Computed values

reduced-density amorphous InGaZnO4 (ρ = 4.75 g cm⁻³), Ga atom (bonded to 4 O; 3.72 Å from the defect) at interstitial H (charge +1; as a hydroxyl; nearest metals In at 2.5 Å, In at 2.5 Å, Zn at 2.6 Å, In at 2.7 Å and In at 2.7 Å) by LAK on r2SCAN geometries (remark: such values missed their lab check; a learned potential made the glass; the sign means little, as η is near 1) -> gallium-71 quadrupolar coupling C_Q 7.9 MHz